Computed values

crystal  symmetry  theory  result
Sc4Pd3Pt2  C2/m  r2SCAN meta-GGA  DOS(E_F) 0.51 per eV per atom
Sc4NiPd  F-43m  r2SCAN meta-GGA  intraband plasma frequency 1.30 eV; RMS Fermi velocity 0.95 ×10⁵ m/s; electrical resistivity times electron MFP 32.7 ×10⁻¹⁶ Ω m²